Calculated properties

Within GGA-PBEsol, the CuPtLa2Ge4(010) surface (Amm2, no. 38) (10.9 Å film) is found to have a surface energy σ of 1.24 J m-2.

Within PET-OMAD-S (machine-learned potential), the RhZr2Mg(110) surface (P4mm, no. 99) (4.6 Å film) is found to have a surface energy σ of 1.38 J m-2.

Within HISS+SOC, the platinum disulphide(001) surface (Fd-3m, no. 227) (10.0 Å film) (remark: doubtful: it includes the strain energy of another functional's geometry) is found to have a surface energy σ of 0.99 J m-2.

Within AM05, the La2Sr(110) surface (I4/mmm, no. 139) (10.6 Å film) is found to have a surface energy σ of 0.79 J m-2.

Within GGA-PBEsol, the AuNi(001) surface (P4/nmm, no. 129) (20.8 Å film) is found to have a surface energy σ of 1.14 J m-2.

Within DFT-LDA, the In2CuAsSe2(100) surface (I-4m2, no. 119) (6.3 Å film) (remark: doubtful: it includes the strain energy of another functional's geometry) is found to have a surface energy σ of 0.62 J m-2.

Within GGA-PBEsol, the RhZrMg(001) surface (Pnma, no. 62) (4.1 Å film) is found to have a surface energy σ of 1.95 J m-2.

Within MACE-MPA-0 (machine-learned potential), the lanthanum ytterbium oxide perovskite(100) surface (9.0 Å film) is found to have a surface energy σ of 0.72 J m-2.

the Ni7HfAs2(100) surface (I4/mmm, no. 139) (3.7 Å film) was studied in r2SCAN meta-GGA, where its surface energy σ equals 1.78 J m-2.

Within MACE-MPA-0 (machine-learned potential), the FeZr2Sc(001) surface (Pnma, no. 62) (8.5 Å film) is found to have a surface energy σ of 1.49 J m-2.

the ScSe2(001) surface (C2/m, no. 12) (15.7 Å film) was studied in GGA-PBEsol, where its surface energy σ equals 0.39 J m-2.

the Hg2Rb4O(110) surface (C2/m, no. 12) (8.2 Å film) was studied in HISS (remark: doubtful: it includes the strain energy of another functional's geometry), where its surface energy σ equals 0.13 J m-2.

the M-yttrium orthotantalate(110) surface (C2/c, no. 15) (14.2 Å film) was studied in r2SCAN meta-GGA, where its surface energy σ equals 1.24 J m-2.

Within AM05, the (110) surface of LaAuIn (Pnma) (8.1 Å film) (remark: doubtful: it includes the strain energy of another functional's geometry) is found to have a surface energy σ of 1.18 J m-2.

Within HSE06 hybrid DFT, the dihafnium silicide(100) surface (I4/mcm, no. 140) (13.0 Å film) (remark: doubtful: it includes the strain energy of another functional's geometry) is found to have a surface energy σ of 2.80 J m-2.

the Ca2SrTe3(010) surface (Immm, no. 71) (12.8 Å film) was studied in r²SCAN+D3(BJ)-ATM, where its surface energy σ equals 0.42 J m-2.

Within HSE06 hybrid DFT, the Al4Co3Mn(110) surface (P4/mmm, no. 123) (4.0 Å film) (remark: doubtful: it includes the strain energy of another functional's geometry) is found to have a surface energy σ of 1.61 J m-2.

Within PET-MAD-S 1.6 (machine-learned potential), the MoV10(100) surface (C2/m, no. 12) (10.6 Å film) is found to have a surface energy σ of 2.92 J m-2.

the MoTa3(100) surface (Pmma, no. 51) (11.5 Å film) was studied in optPBE-vdW (remark: doubtful: it includes the strain energy of another functional's geometry), where its surface energy σ equals 2.59 J m-2.

Within HSE06 hybrid DFT, the ZnHgS2(010) surface (Pna21, no. 33) (7.9 Å film) is found to have a surface energy σ of 0.27 J m-2.

the Y4CSn2(100) surface (I4/mmm, no. 139) (4.7 Å film) was studied in SevenNet-l3i5 (machine-learned potential), where its surface energy σ equals 0.88 J m-2.

the Cu3Au-type Ni3Pt(111) surface (4.2 Å film) was studied in HSE06 hybrid DFT (remark: doubtful: it includes the strain energy of another functional's geometry), where its surface energy σ equals 1.32 J m-2.

Within r²SCAN+SOC, the (100) surface of SrYGa4 (I-4m2) (8.4 Å film) (remark: doubtful: it includes the strain energy of another functional's geometry) is found to have a surface energy σ of 1.06 J m-2.

Within DFT-LDA, the (010) surface of InAl3AsSb3 (Cm) (8.7 Å film) (remark: doubtful: it includes the strain energy of another functional's geometry) is found to have a surface energy σ of 0.63 J m-2.

the Al4PtSi(10-10) surface (R-3m, no. 166) (6.1 Å film) was studied in GGA-PBEsol, where its surface energy σ equals 1.34 J m-2.

Within LDA+U, the (10-10) surface of KFeMo2O8 (P-3m1) (9.8 Å film) (remark: doubtful: it includes the strain energy of another functional's geometry) is found to have a surface energy σ of 2.07 J m-2.

the Nb5Ta4Ti(101) surface (P4/mmm, no. 123) (9.6 Å film) was studied in HSE06 hybrid DFT (remark: doubtful: it includes the strain energy of another functional's geometry), where its surface energy σ equals 2.43 J m-2.

The (101) surface of VW2Cr3 (P4/mmm) (11.2 Å film) was studied in GGA-PBEsol, where its surface energy σ equals 3.91 J m-2.

Within r²SCAN+D3(BJ)-ATM+SOC, the Zn2HgSSe2(010) surface (Imm2, no. 44) (4.0 Å film) (remark: doubtful: it includes the strain energy of another functional's geometry) is found to have a surface energy σ of 0.38 J m-2.

the Ga2PSb(11-20) surface (P3m1, no. 156) (10.2 Å film) was studied in HSE06 hybrid DFT (remark: doubtful: it includes the strain energy of another functional's geometry), where its surface energy σ equals 0.39 J m-2.

Within r²SCAN+SOC, the Nb6Ti2Zr(001) surface (C2/m, no. 12) (14.0 Å film) is found to have a surface energy σ of 2.16 J m-2.

Within MACE-MPA-0 (machine-learned potential), the Al4CuNi2Pt(110) surface (P4mm, no. 99) (10.3 Å film) is found to have a surface energy σ of 1.22 J m-2.